Calculated properties

At the LC-ωPBE-D3(BJ)/SMD//B3LYP-D4 level, the aqueous cleavage of the Si-C bond of Si(OH)3-CH2NH2 (a cluster model of a low-k film, as made or after a plasma) by water (pure water, 3 explicit water molecules added, via the associative pathway) (remark: this method missed its lab check) shows a maximum Gibbs energy rise from the reactants or any minimum to a later transition state at 25 °C of 110.7 kJ/mol and a log10 of the per-bond transition state theory rate in s⁻¹ at 25 °C in pure H2O of -6.6.
According to r2SCAN-D4/SMD//B3LYP-D4, the aqueous cleavage of the Si-Ge bond of SiH(GeH3)(SiH3)-GeH3 (a cluster model of SiGe) by F⁻ (3 further explicit waters, etchant at 1 mol/L, an alternative to the lowest path found, associative path) (remark: this method missed its lab check; rough, as a constrained structure stands in for a saddle; ωB97M-V's barriers for Ge and SiGe are far above those from measured etch rates) has a maximum Gibbs energy rise from the reactants or any minimum to a later transition state at 25 °C of 94.1 kJ/mol.
At the PBE0-D3(BJ)/SMD//B3LYP-D4 level, aqueous-phase scission by HCl of the In–O linkage in the [In(OH)3–OSi(OH)3]⁻ cluster representing a silicate of indium (3 additional explicit water molecules, 1 M pre-associated etchant, alternative to the lowest pathway found, incoming group binds to the metal first) (remark: this method missed its lab check; the metal has fewer neighbors than in many solids, so may react far more easily than its film; the metal may hold too few waters; ωB97M-V's barriers on metals are below measured ones; forms with a further bridge, which can be much lower, were left out) shows a maximum Gibbs energy rise from the reactants or any minimum to a later transition state at 25 °C of 35.0 kJ/mol.
According to PBE0-D3(BJ)/SMD//B3LYP-D4, aqueous-phase Si–F scission of Si(OH)3-F by H3PO4 (associative attack at 1 molar etchant, with 3 more water molecules included explicitly) (remark: this method missed its lab check) has a maximum Gibbs energy rise from the reactants or any minimum to a later transition state at 25 °C of 64.5 kJ/mol and a log₁₀(k_TST/s⁻¹) per bond (25 °C, [etchant] = 1 M) of 1.5.
At the PBE0-D3(BJ)/SMD//B3LYP-D4 level, Si-N hydrolysis in Si(NHSiH3)3-NH2 (SiN cluster model, aqueous, ethylenediamine-assisted) (associative attack at 1 molar etchant, with 3 more water molecules included explicitly) (remark: this method missed its lab check; ωB97M-V's Si-N barriers are far below those from measured etch rates) shows a maximum Gibbs energy rise from the reactants or any minimum to a later transition state at 25 °C of 57.8 kJ/mol and a log₁₀(k_TST/s⁻¹) per bond (25 °C, [etchant] = 1 M) of 2.7.
At the r2SCAN-D4/SMD//B3LYP-D4 level, the aqueous cleavage of the Hf-N bond of Hf(OH)3-NHHf(OH)3 (a cluster model of the oxidised surface of a nitride of Hf) by HCl (3 further explicit waters, etchant at 1 mol/L, its parts already together, a path on which the metal first binds the new group) (remark: this method missed its lab check; the metal has fewer neighbors than in many solids, so may react far more easily than its film; the metal may hold too few waters; ωB97M-V's barriers on metals are below measured ones; forms with a further bridge, which can be much lower, were left out) shows a maximum Gibbs energy rise from the reactants or any minimum to a later transition state at 25 °C of 55.7 kJ/mol and a lg(k/s⁻¹) per bond from Eyring theory at 25 °C and c(preassociated etchant) = 1 mol/L of 3.0.
At the r2SCAN-D4/SMD//B3LYP-D4 level, the aqueous cleavage of the Si-O bond of Si(OH)3-OC2H5 (a cluster model of deposited SiO2) by HF2⁻ (explicit solvation by 3 further H2O, 1 mol dm⁻³ etchant, associative mechanism as an alternative to the lowest route found) (remark: this method missed its lab check) shows a maximum Gibbs energy rise from the reactants or any minimum to a later transition state at 25 °C of 45.2 kJ/mol.
According to r2SCAN-D4/SMD//B3LYP-D4, H2O2-mediated oxidation of the Si–Si bond of SiH2(OH)-Si(GeH3)3 (a molecular model of SiGe) in water (3 additional explicit water molecules, 1 M etchant, stepwise oxidation, alternative to the lowest pathway found) (remark: this method missed its lab check) has a maximum Gibbs energy rise from the reactants or any minimum to a later transition state at 25 °C of 60.2 kJ/mol.
At the PBE0-D3(BJ)/SMD//B3LYP-D4 level, the cleavage of the Si–N bond of the silicon nitride cluster model SiF3-N(SiH3)2 by HCl in aqueous solution (1 M pre-complexed etchant, +3 explicit H2O, associative route, alternative to the lowest route found) (remark: this method missed its lab check; ωB97M-V's Si-N barriers are far below those from measured etch rates) shows a maximum Gibbs energy rise from the reactants or any minimum to a later transition state at 25 °C of 56.4 kJ/mol.
At the r2SCAN-D4/SMD//B3LYP-D4 level, the aqueous cleavage of the Si-O bond of Si(OH)2-O in the ring Si(OH)2O(SiH2O)3 (a cluster model of SiO2) by OH⁻ (associative attack at 1 molar etchant, with 3 more water molecules included explicitly) (remark: this method missed its lab check) shows a maximum Gibbs energy rise from the reactants or any minimum to a later transition state at 25 °C of 65.2 kJ/mol and a log₁₀(k_TST/s⁻¹) per bond (25 °C, [etchant] = 1 M) of 1.4.
At the r2SCAN-D4/SMD//B3LYP-D4 level, the aqueous cleavage of the Si-Si bond of SiH3-SiH3 (a cluster model of silicon) by HF2⁻ with NH4⁺ (3 extra explicit H2O, preassociated etchant at 1 mol/L, alternative to the lowest path found, direct route, no adduct) (remark: this method missed its lab check) shows a maximum Gibbs energy rise from the reactants or any minimum to a later transition state at 25 °C of 105.7 kJ/mol.
At the ωB97M-V/C-PCM//B3LYP-D4 level, the breaking of the Si–O bond by aqueous HF plus H3O⁺ in a Si(NHSiH3)(OSiH3)(OH)-OSiH3 cluster representing silicon oxynitride (associative route in 1 M pre-associated etchant with 3 extra explicit solvent waters) (remark: this method missed its lab check) shows a maximum Gibbs energy rise from the reactants or any minimum to a later transition state at 25 °C of 38.4 kJ/mol and a lg(k/s⁻¹) per bond from Eyring theory at 25 °C and c(preassociated etchant) = 1 mol/L of 6.1.
According to r2SCAN-D4/SMD//B3LYP-D4, the reaction of the HF2⁻ anion with InF2(H2O)–OIn(OH)2(H2O) (model compound for In2O3) that cleaves the In–O linkage in water (1 M etchant, 3 extra explicit solvent waters, competing path to the lowest found, bond from metal to incoming group forms first) (remark: this method missed its lab check; the metal has fewer neighbors than in many solids, so may react far more easily than its film; the metal may hold too few waters; ωB97M-V's barriers on metals are below measured ones; forms with a further bridge, which can be much lower, were left out) has a maximum Gibbs energy rise from the reactants or any minimum to a later transition state at 25 °C of 47.6 kJ/mol.
According to ωB97M-V/C-PCM//B3LYP-D4, the HF-mediated splitting of the Al–O bond in the Al(OH)2(H2O)-OSi(OH)3 cluster model of aluminum silicate in aqueous media (pathway with the entering group first bound to the metal, at 1 M etchant with 3 more explicit waters) (remark: this method missed its lab check; the metal has fewer neighbors than in many solids, so may react far more easily than its film; the metal may hold too few waters; ωB97M-V's barriers on metals are below measured ones; forms with a further bridge, which can be much lower, were left out) has a maximum Gibbs energy rise from the reactants or any minimum to a later transition state at 25 °C of 45.1 kJ/mol and a log₁₀(k_TST/s⁻¹) per bond (25 °C, [etchant] = 1 M) of 4.9.
At the ωB97M-V/C-PCM//B3LYP-D4 level, Y–O bond cleavage in Y(OH)F(H2O)-OY(OH)2(H2O) (a cluster model of Y2O3) by F⁻ in aqueous solution (pathway with the entering group first bound to the metal, at 1 M etchant with 3 more explicit waters) (remark: this method missed its lab check; the metal has fewer neighbors than in many solids, so may react far more easily than its film; the metal may hold too few waters; ωB97M-V's barriers on metals are below measured ones; forms with a further bridge, which can be much lower, were left out) shows a maximum Gibbs energy rise from the reactants or any minimum to a later transition state at 25 °C of 64.0 kJ/mol and a log₁₀(k_TST/s⁻¹) per bond (25 °C, [etchant] = 1 M) of 1.6.
At the PBE0-D3(BJ)/SMD//B3LYP-D4 level, the aqueous cleavage of the Si-N bond of Si(OH)3-NHBH2 (a cluster model of SiBN) by water (3 further explicit waters, in pure water, associative path) (remark: this method missed its lab check; ωB97M-V's Si-N barriers are far below those from measured etch rates) shows a maximum Gibbs energy rise from the reactants or any minimum to a later transition state at 25 °C of 104.0 kJ/mol and a log10 of the per-bond transition state theory rate in s⁻¹ at 25 °C in pure H2O of -5.4.